Computed values

Task: estimate the PBEsol ΔSCF on r2SCAN+rVV10 geometries result for a surface Al atom (bonded to 5 O; 3.0 Å below the adsorbate-free surface's top heavy atom) beside reacted ZnEt2 (split into C2H5Zn (on O) and C2H5 (on Al)) on bare amorphous Al2O3 (coverage 0.90 per nm²) (remark: its lab check passed, but had no case like this; one small patch, and a learned potential made the glass; its calibration, in a metal, may not carry over; other products may be lower).
Answer: Al 2p3/2 BE (vs. E_vac of the adsorbate-free surface, one-point calibration to experiment) 79.77 eV